When CaAl₂HfO₆ (Imm2) (at 12 GPa) is calculated with HSE06@PBE, the calculated electronic band gap is 6.08 eV.
When NaBiSSe (I4₁md) is calculated with PBE, the average electron effective mass is 0.12 mₑ.
We ran PBE+D3(BJ) on W₂V₂S₅Se₃ (P3m1) and found that its volume per atom is 17.9 Å³/atom.
When a nanosheet of ScSb₃Te₆ is calculated with HSE06 (remark: doubtful), the electron affinity χ is 4.37 eV.
We ran r2SCAN on CdSnMgO3 (Pmm2) and found that its lattice parameter a is 3.566 angstrom, its unit-cell parameter b is 11.79 angstrom, its c lattice constant is 4.939 angstrom, its density ρ is 4.854 g/cm^3, its mean nearest-neighbor separation is 2.016 angstrom and its d_min(Mg–first shell) is 1.931 angstrom.
When AgKTa₂S₆ (Cmmm) is calculated with optB88-vdW, the density of states within about 0.2 eV of the Fermi energy is 0.256 states/eV per atom.
We ran PBEsol on GaAl2Sb3 (Imm2) and found that its volume per atom is 29.1 Å³/atom.
When CsKPtF₆ (F-43m) is calculated with PET-OMAD-S+D3(BJ) (machine-learned potential), the arithmetic mean of the Voigt and Reuss shear moduli is 8.04 GPa, the VRH Young's modulus is 21.23 GPa, the elastic constant C11 is 29.75 GPa, the elastic constant C12 is 14.64 GPa and the elastic constant C44 is 8.38 GPa.
When Ta₂NbWO₈ (P2/m) is calculated with PET-MAD-S 1.6 (machine-learned potential), the arithmetic mean of the Voigt and Reuss shear moduli is 102.2 GPa, the VRH Young's modulus is 270.5 GPa, the Poisson's ratio (Hill) is 0.324, the longitudinal sound speed in the polycrystalline material is 6.536 km/s, the shear sound speed (polycrystalline) is 3.339 km/s and the θD^el is 492.4 K.
When HfTi₂IrSi₄ (Pm) is calculated with MACE-MPA-0 (machine-learned potential), the heat of formation is -0.61 eV/atom.
When GeSi₂O₆ (C222) (+0.8% uniaxial strain along [100]) is calculated with rigid-ion Morse (force field), the E_strain is 0.352 meV atom⁻¹ and the uniaxial stress (tension positive) is 0.953 GPa.
We ran PBE on Au2Cu2In3Sn (Pmm2) and found that its lattice parameter a is 3.717 angstrom, its unit-cell parameter b is 4.214 angstrom, its c lattice constant is 10.37 angstrom, its density ρ is 10.06 g/cm^3 and its mean nearest-neighbor separation is 2.745 angstrom.
When HfZr₂N₃ (I4/mmm) (-1.6% uniaxial strain along [001]) is calculated with SevenNet-0 (machine-learned potential), the E_strain is 3.864 meV atom⁻¹ and the uniaxial stress (tension positive) is -6.539 GPa.
We ran PBE on Ir₃Pt (Cmmm) and found that its longest Ir bond length in the first coordination shell is 2.764 angstrom.
When cubic Laves phase CaPt₂ is calculated with PET-OMat-S (machine-learned potential), the bulk modulus B is 126 GPa.
We ran PBE on MnCoNi₆ (C2/m) (-1% biaxial strain in the (001) plane) and found that its density of states within about 0.2 eV of the Fermi energy is 1.308 states/eV per atom, its spin polarization ratio near the Fermi energy is -62.02 %, its maximum site-projected spin moment is 3.241 μB, its E_strain is 2.112 meV atom⁻¹ and its average in-plane normal stress (+ tensile, − compressive) is -3.093 GPa.